Computed values

r2SCAN gives K2CrMoN4 (P1, no. 1) an absolute value of the nuclear quadrupole coupling constant of molybdenum of 0.363 MHz and a highest Mo NQR frequency of 0.107 MHz.

r2SCAN gives WPt5Cu2 (I4/mmm, no. 139) a CIE 1976 lightness of 83, an a* (CIELAB colour) of 0.00, a yellowness (b*) of 0.00 and a CIELAB chroma of 0.00.

r2SCAN predicts that Ti3Nb3Ge2Si (P-62m) has a width of the hyperbolic frequency range of 0.00 eV and an interband ε2 averaged over 800–2500 nm of 36.

r2SCAN+rVV10 predicts that CsLi2P (Pmmn, no. 59) has a conduction-band density-of-states effective mass of 0.34 m0, a NC (300 K) of 4.9e+18 per cm³, a splitting between the lowest and second-lowest conduction bands of 0.28 eV, a mh of 0.70 m0, a valence-band density-of-states effective mass of 1.7 m0 and a hole effective density of states (Nv) at 300 K of 5.6e+19 per cm³.